RbNaZn2P2 in P-3m1 by r²SCAN => reciprocal of the direction-averaged inverse hole effective mass 0.231 m₀
LiSiNO in Pmmn, No. 59 by SCAN+rVV10 (remark: doubtful) => reciprocal of the direction-averaged inverse hole effective mass 0.693 m₀
lithium aluminum niobium oxide LiAl2NbO6 in R3, No. 146 by r²SCAN => reciprocal of the direction-averaged inverse hole effective mass 2.297 m₀, Voigt–Reuss–Hill shear modulus 90.12 GPa, Young's modulus E in the Hill approximation 230.5 GPa, c11 336.5 GPa, c12 150.6 GPa
In2Ga2Al2SbAs5 in P1, No. 1 by r²SCAN => reciprocal of the direction-averaged inverse hole effective mass 0.145 m₀, Γ-point frequency of the computational cell's topmost phonon branch 355.2 cm^-1, ΔH_mix relative to InGaAlAs3 (Cc) and InGaAlSb3 (Cc) 7.799 meV per atom
LaSi2TaO8 in I-4, No. 82 by GGA-PBEsol => reciprocal of the direction-averaged inverse hole effective mass 1.183 m₀, Voigt–Reuss–Hill shear modulus 66.73 GPa, Young's modulus E in the Hill approximation 181.2 GPa, c11 358.2 GPa, c12 189.6 GPa
SnGe7Si4 in P3m1 by HSE (remark: doubtful: the gap is so narrow that the bands may be inverted) => reciprocal of the direction-averaged inverse hole effective mass 0.146 m₀
NaKH2 in R3m by GGA-PBEsol (remark: doubtful) => reciprocal of the direction-averaged inverse hole effective mass 1.168 m₀
Al6P2As3Sb in P3m1, No. 156 by r²SCAN => reciprocal of the direction-averaged inverse hole effective mass 0.296 m₀